| compound | symmetry | system | theory | result |
|---|---|---|---|---|
| CsNbTe₃ | #186 | - | r²SCAN+rVV10 | volume per atom 35.7 Å3/atom |
| LaNb₃O₉ | #11 | (0 0 1) surface plane | r²SCAN | E_surf 0.71 J/m² |
| Pt7InGe2 | I4/mmm | - | isotropic Eliashberg theory in r²SCAN | isotropic Eliashberg Tc (r2SCAN) 0.0 K |
| As₃NaO₁₂Ti₂ | #167 | - | HSE06 | volume per atom 14.0 Å3/atom |
| Pd4GaSn | Pmn21 | - | r²SCAN | volume per atom 15.8 Å3/atom |
| CdBeSi2N4 | I-4 | - | r²SCAN | heat of formation -0.90 eV/atom |
| B₂O₆Pb₃ | #12 | - | HSE06 | calculated E_gap 4.00 eV |
| Ag₆In₂Zn | #63 | - | r²SCAN, with independent particles | imaginary part of the film's refractive index at 248 nm 1.79; refractive index n of the film at 248 nm 0.88 |
| monoclinic double perovskite NbO₆ScSr₂ | - | - | HSE06 | calculated E_gap 4.58 eV |
| ZnBeS2 | R3m | - | HSE06+D3 | calculated E_gap 3.76 eV |
| CaS₂Zn | #31 | - | r²SCAN+rVV10 | net magnetization 0.00 μ_B/atom |
| Ba₃O₉Ru₂ | #15 | - | r²SCAN+U | volume per atom 14.5 Å3/atom |
| SScTe | #63 | - | the Boltzmann equation for a metal (r²SCAN, scaled by Ziman's formula, with PBEsol's spin-orbit correction) | phonon-limited resistivity at 77 K from the Ziman formula (r2SCAN, including any spin-orbit correction) 5.76 micro-ohm cm |
| CFe₈ | #139 | - | r²SCAN | compression modulus 185 GPa |
| Al2GeO4F2 | Pnma | - | r²SCAN | r2SCAN-BTE κl ∥ a at room temperature 21.84 W m-1 K-1; phonon thermal conductivity along b at room temperature from r²SCAN Boltzmann transport calculations 20.92 W m-1 K-1; r2SCAN BTE lattice thermal conductivity along c at room temperature 22.31 W m-1 K-1; mean free path above which phonons carry half of the heat at room temperature (Boltzmann transport, r²SCAN) 89.1 nm; isotropic average of the lattice thermal conductivity tensor at room temperature without isotopic disorder (phonon Boltzmann equation, r2SCAN meta-GGA) 22.05 W m-1 K-1; τ_4ph⁻¹/τ_tot⁻¹ for heat-carrying modes (r2SCAN-BTE, T = 300 K) 2.4 % |
| LiNaTe | #62 | - | r²SCAN | modulus of rigidity 17 GPa; Young's modulus E 42 GPa |